With r2SCAN on r2SCAN+rVV10 geometries, we obtain for one H2O molecule in GeSe$_{2}$ in non-crystalline form (remark: not checked against measurements; a learned potential made the glass) a solution energy E$_{sol}$ at the lowest-energy site (gas-phase reference, negative = bound, median over 5 simulation cells) of -0.38 eV.
Calculations on one triplet O2 molecule in As$_{2}$Se$_{3}$ in non-crystalline form with rev-vdW-DF2 on r2SCAN+rVV10 geometries (remark: not checked against measurements; a learned potential made the glass; the search can miss sites where the gas takes an electron or reacts) yield a solution energy E$_{sol}$ at the lowest-energy site (gas-phase reference, negative = bound, median over 5 simulation cells) of -0.17 eV.
Calculations on one Ne atom in TiSi$_{2}$O$_{6}$ in non-crystalline form with PBE0-D3(BJ) on r2SCAN+rVV10 geometries (remark: not checked against measurements; a learned potential made the glass; in some cells counted from a lower form of the glass) yield a solution energy E$_{sol}$ at the lowest-energy site (gas-phase reference, negative = bound, median over 5 simulation cells) of -0.10 eV.
Calculations on one triplet O2 molecule in Y$_{2}$Si$_{2}$O$_{7}$ in non-crystalline form with rev-vdW-DF2 on r2SCAN+rVV10 geometries (remark: not checked against measurements; a learned potential made the glass; the search can miss sites where the gas takes an electron or reacts) yield a solution energy E$_{sol}$ at the lowest-energy site (gas-phase reference, negative = bound, median over 5 simulation cells) of 0.25 eV.
Calculations on one Ar atom in amorphous MgAl2O4 with rev-vdW-DF2 on r2SCAN+rVV10 geometries (remark: not checked against measurements; a learned potential made the glass) yield a solution energy E$_{sol}$ at the lowest-energy site (gas-phase reference, negative = bound, median over 5 simulation cells) of 1.52 eV.
With r2SCAN+rVV10, we obtain for one H2 molecule in LaAlO$_{3}$ in non-crystalline form (remark: not checked against measurements; a learned potential made the glass; in some cells a lower site may be missing, or a structure isn't fully relaxed) a solution energy E$_{sol}$ at the lowest-energy site (gas-phase reference, negative = bound, median over 5 simulation cells) of -0.01 eV and a ΔE$_{sol}$ with ZPE (most stable site, relative to the free gas, < 0 if bound, median of 5 cells) of 0.13 eV.
Calculations on one NO molecule in H-containing amorphous SiBCN (8 at.% H, simulated as Si$_{28}$B$_{24}$N$_{54}$C$_{8}$H$_{10}$) with rev-vdW-DF2 on r2SCAN+rVV10 geometries (remark: not checked against measurements; the glass is a bond-switching model; the search can miss sites where the gas takes an electron or reacts; for the intact gas, which may also react with the glass; in some cells counted from a lower form of the glass, or a structure isn't fully relaxed, or another electronic state may be lower) yield a solution energy E$_{sol}$ at the lowest-energy site (gas-phase reference, negative = bound, median over 5 simulation cells) of -0.44 eV.
Calculations on one Ne atom in Zr$_{2}$Al$_{2}$O$_{7}$ in non-crystalline form with PBE0-D3(BJ) on r2SCAN+rVV10 geometries (remark: not checked against measurements; a learned potential made the glass) yield a solution energy E$_{sol}$ at the lowest-energy site (gas-phase reference, negative = bound, median over 5 simulation cells) of 0.43 eV.
With r2SCAN on r2SCAN+rVV10 geometries, we obtain for one Ar atom in amorphous SiO_x (x = 1.5) in a supercell of composition Si$_{44}$O$_{66}$ (remark: not checked against measurements; the glass is a bond-switching model) a solution energy E$_{sol}$ at the lowest-energy site (gas-phase reference, negative = bound, median over 5 simulation cells) of -0.05 eV.